DFT results

Task: estimate the r2SCAN result for Pb3Pd2RhY2Yb [Amm2].
Answer: size of the Pd NMR quadrupolar coupling CQ 218 MHz and highest nuclear quadrupole resonance frequency of palladium 65.3 MHz